Calculated properties

Calculations on the (100) surface of BaPtAuBiSb (space group P21/m) (9.8 Å film) with MACE-MPA-0 (machine-learned potential) yield a surface energy per unit area of 0.51 J/m^2.
With DFT (r2SCAN), we obtain for rhombohedral Au3Na2RbSb2 (space group R-3m) a calculated bandgap of 0.50 eV.
Calculations on a neutral Ge vacancy in Sc3Ag4Ge2 (space group P31m) (27-atom cell, from the pure elements) with PET-OMat-S (machine-learned potential) yield a formation energy of 2.03 eV.
Calculations on a neutral antimony-site vacancy in cubic NiSb2 (space group Pa-3) (24 atoms per supercell) with hybrid DFT (HSE06) yield a density of states within about 0.4 eV of the Fermi energy of 0.326 states/eV per atom.